At the DFT-LDA level, S(P) in triclinic BaIr8P4 (space group P-1, triclinic) (substituted fraction x = 1/8) (remark: doubtful: it includes the strain energy of another functional's geometry) shows a substitutional energy of 0.89 eV. At the r2SCAN meta-GGA level, Mn(Mo) in cubic BaMoO3 (substituted fraction x = 1/8) (remark: doubtful) shows a substitutional energy of -0.77 eV. At the DFT (PBEsol) level, N(C) (site 1 of 3) in rhombohedral Ti4MoC5 (space group R-3m, rhombohedral) (substituted fraction x = 1/20) shows a substitutional energy of -2.21 eV. At the DFT (PBEsol) level, In(Ag) in monoclinic SrLa2Ag2Al7 (space group C2/m, monoclinic) (substituted fraction x = 1/6) shows a substitutional energy of 0.33 eV. According to r2SCAN meta-GGA, Ga(Ge) (6-fold site) in rhombohedral Al6Ge5 (space group R-3c, rhombohedral) (substituted fraction x = 1/30) (remark: doubtful) has a substitutional energy of 0.38 eV. According to PET-OMAD-S (machine-learned potential), Pt substituting for Cu (next to 4 Al, 1 Cu and 3 Ni) in Ni3Cu3Al2 (space group R3m) (1 in 12) has a substitutional energy of -0.85 eV. At the DFT (PBEsol) level, Cd substituting for Mn in CrMn2Si (space group Fm-3m) (1 in 16) shows a substitutional energy of 3.72 eV. At the PET-OMat-S (machine-learned potential) level, Zn substituting for Ga in HfNiGa (space group P-62m) (1 in 9) shows a substitutional energy of 0.50 eV.